1. unsupported (101) thin film of I41/amd anatase TiO2 with a thickness of 6 metal-atom layers, (2×1) surface supercell, unpassivated, 1 Ta_Ti + 1 N_O per 39 Å², dopants in the central layers: r2SCAN+rVV10 (remark: not checked against measurements) average bond-vector distortion on doping, cation layer 1 from the surface, two-face average 0.01 angstrom, average bond-vector distortion on doping, cation layer 2 from the surface, two-face average 0.02 angstrom, average bond-vector distortion on doping, cation layer 3 from the surface, two-face average 0.06 angstrom
2. Mn at the coincidence interface of Cu(111) with Ta-terminated rock-salt TaN(111), one solute atom per 0.72 nm², matched at 13:9 surface cells, rotated by 13.9°, TaN strained by -2.3% and -2.3%: r²SCAN (remark: not checked against measurements; an idealized interface, with no sites tried inside the TaN; the partner has distorted) E_seg at the most favorable segregation site, relative to a substitutional site in bulk Cu (negative if bound) -0.09 eV
3. Zn_5 on O-terminated TiN(111), O filling every site of the next N layer, non-reacted adsorption configuration: GGA-PBEsol (remark: the same calculation in r2SCAN+rVV10 missed its lab check; a larger cell may hold a lower, longer shape; an idealized termination) energy of the heaped or upright form relative to the flat-lying form -0.13 eV
4. interstitial H in amorphous Ga-Zn-O with an Ga/Zn atomic ratio of 1/2, sample #1, 156 atoms: HSE06 + transition-state theory with r2SCAN prefactors (remark: a learned potential made the glass; the activation energy is too high, to judge by measurements) log₁₀(D / cm² s⁻¹) in charge state +1 at 100 °C -17.1, log₁₀(D / cm² s⁻¹) in charge state +1 at 200 °C -13.8, log₁₀(D / cm² s⁻¹) in charge state +1 at 300 °C -11.7, log₁₀(D / cm² s⁻¹) in charge state +1 at 400 °C -10.2
5. Si(100)-(2×1), with one F on each dimer atom, C atom (bonded to 3 H and C; one of 3 alike) of intact adsorbed AlEt3, coverage 0.85 per nm²: PBEsol ΔSCF on r2SCAN+rVV10 geometries (remark: not checked against measurements; at best metastable, as a reacted form is lower) C 1s binding energy shift relative to C bonded to 3 H and C in gas-phase AlEt3 -0.98 eV
6. the reaction C2H2* → 2 CH* on Al/Co-terminated CoAl(110) precovered with 4.4 CO per nm², 0.91 nm² cell: r2SCAN+rVV10//rev-vdW-DF2 (remark: the same calculation in rev-vdW-DF2 missed its lab check on clean surfaces' barriers; the slab's lower magnetic state isn't used) reverse activation energy relative to the separately adsorbed products 1.17 eV, transition-state energy relative to that on the clean surface, both referenced to the gas phase 0.18 eV
7. amorphous InGaZnO_x (In/Ga/Zn molar ratio 2/1/2), O atom (bonded to 1 In and 3 Zn at 1.91 to 2.36 Å), pristine, quenched model 7: HSE06 on r2SCAN geometries (remark: such values missed their lab check; a learned potential made the glass) ¹⁷O C_Q -2.69 MHz
8. Cu2O [Pn-3m], Cl on O's site next to interstitial H, charge -2: r²SCAN (remark: such values missed their lab check, which had only other elements) average change in copper 2p binding energy from its perfect-crystal value for 2 atoms 4.2 Å from the defect center (initial-state approximation) -1.33 eV, average change in copper 2p binding energy from its perfect-crystal value for 2 atoms 4.4 Å from the defect center (initial-state approximation) -0.83 eV, average change in copper 2p binding energy from its perfect-crystal value for 2 atoms 4.5 Å from the defect center (initial-state approximation) -1.33 eV
9. β-Ga2O3 [C2/m], zinc substituting for gallium adjacent to titanium substituting for gallium, charge 0, on the Ga site with 6 O at 1.94 to 2.07 Å, atom: Ti with 6 O at 1.82 to 2.15 Å, part of the defect: r2SCAN ΔSCF (remark: such values missed their lab check, which had only other elements) Ti 2p binding energy minus that of titanium substituting for gallium in charge state +1 -0.59 eV, Ti 2p BE shift due to initial-state effects, relative to the Ti-on-Ga defect at q = +1 -0.61 eV, core-hole screening contribution to the Ti 2p binding-energy shift with respect to substitutional Ti_Ga with charge +1 0.02 eV
10. initially bare InP(110), after adsorbing 8.2 N per nm², 1.47 nm² cell: r2SCAN+rVV10 (remark: a rebuilt layer, which a real surface needn't reach; this coverage is unstable against its neighbours, or a lower structure was missed) initial mean bond distance to back-bonded P neighbours, intact bonds, for surface In that takes up 1 added N 2.543 angstrom, ⟨d(In–P)⟩ of the intact back bonds after modification for surface In bonded to 1 of the added N atoms 2.554 angstrom
11. a shorted capacitor of polar (Pca21) HfO2 (001) between Mo(110) electrodes, 8 cation planes thick, bcc Mo strained to fit the film, abrupt single-domain model, polarization counted from cubic fluorite, with 1 O added for each outermost cation at its top interface, polarized away from the top interface: LDA on r2SCAN+rVV10 geometries (remark: not checked against measurements) top-interface n-type SBH change from its stoichiometric value 0.33 eV
12. Al(C2H5)F/Ni2Al3(10-11) (Al-terminated): r2SCAN+rVV10//rev-vdW-DF2 (remark: the same calculation in rev-vdW-DF2 missed its lab check) formation energy taking Al(s), CH4(g), HF(g) and H2(g) as the reference states -1.15 eV